First-principles data

[r²SCAN] zinc indate (P4122, #91): K_0 = 164 GPa
[derived from HSE06, and from the study of doping limits (r2SCAN, against HSE06's band edges)] CuAu-I ordered GaInAs2 (P-4m2, #115): width of the Fermi-level window between the doping limits = 2.19 eV
[r²SCAN] Au3Co2Hf3(001) (P4/mmm, #123): work function = 4.41 eV
[PET-MAD, by classical dynamics] orthorhombic calcium titanium oxide (Pnma, #62), element: O, temperature: 1200, vacancies: 2: log10 O self-diffusivity (or upper limit) in MD simulations with a universal machine-learned force field at T = 1200 K and 2% O-site vacancy concentration = -6.47 cm²/s, log10 partial ionic conductivity of oxygen at 1200 K with 2% of O sites unoccupied (MD with a universal ML force field, value or upper bound) = -0.99 S/cm, activation energy of oxygen self-diffusion with 2% vacancies on the oxygen sublattice from molecular dynamics with a universal machine-learning interatomic potential = 0.46 eV
[r2SCAN+rVV10] CeSi (Pnma): mass density = 5.79 g/cm^3, signed distance to the hull of all other phases (positive above) = -20 meV/atom, cohesive energy (E_coh) = 5.31 eV atom⁻¹, density of states at the Fermi level = 1.09 per eV per atom [measured: density = 5.67 g/cm³ (X-ray density)]
[r²SCAN] ErPdTl (P-62m): mass density = 12.32 g/cm^3, signed distance to the hull of all other phases (positive above) = -2 meV/atom, density of states at the Fermi level = 0.72 per eV per atom
[r²SCAN] WNb(101) (Cmmm, #65): E_surf = 3.19 J/m^2
[r²SCAN] TaNi7P2 (I4/mmm), (001) surface, no spin: E_surf = 1.64 J/m^2